DFT results

crystal & space group & theory & result \\
\hline
Co$_2$(PO$_4$)(OH) (cobalt hydroxyphosphate) & Pnnm & r²SCAN+U & largest spin moment within a sphere 2.60 μB; mean spin splitting in the top 1 eV of filled states 0.010 eV; mean spin splitting in the bottom 1 eV of empty states 0.00 eV; best other order less best altermagnet 3.7 meV per magnetic atom \\
Sc$_2$Co$_3$Pd & P6$_3$/mmc & r²SCAN & interband ε2 (0.5 eV) 68; interband ε2 (0.75 eV) 70; interband ε2 (1 eV) 43; interband ε2 (1.25 eV) 30; interband ε2 (1.5 eV) 28; interband ε2 (2 eV) 25 \\
Pr$_3$Si$_2$O$_8$Cl & C2/c & r²SCAN shifted to the HSE06 gap & refractive index at long wavelengths 1.84; electronic permittivity 3.38; refractive index at 589 nm 1.86; birefringence at long wavelengths 0.027; birefringence at 589 nm 0.029; Abbe number 53 \\
Ru$_2$TaIn & P4/mmm & r²SCAN & interband ε2 (3 eV) 26; interband ε2 (5 eV) 10 \\